Computed values

crystal  system  method  remark  ¹¹⁵In quadrupolar coupling constant C_Q [MHz]
amorphous InGaZnO4 (cooled at 270 K/ps)  In atom (bonded to 5 O at 2.01 to 2.17 Å), defect-free, quenched sample 2  LAK on r2SCAN geometries  such values missed their lab check, which had only other elements; a learned potential made the glass; the sign means little, as η is near 1  -181